compound; symmetry; system; method; mean atomic volume [Å³ per atom]
RbPS3; Immm; -; HSE06; 30
Nb2Mo2VCr3C4; I4mm; -; SevenNet-0 (machine-learned potential); 11
ordered Cd0.2Zn0.8Se0.8Te0.2; Imm2; P = 1.5 GPa; r²SCAN; 24
Ni4AlGe3; Im-3m; -; r²SCAN; 12
Cd2STe; R3m; -; r²SCAN; 30
CsGeSbI6; P312; -; MACE-MPA-0 (machine-learned potential); 53
lanthanum copper indium oxide (LaCu2InO4); P-3m1; -; r²SCAN+rVV10; 16
LaNi3Cu2; P6/mmm; +1.2% biaxial strain in the (0001) plane; PET-OMat-S (machine-learned potential); 15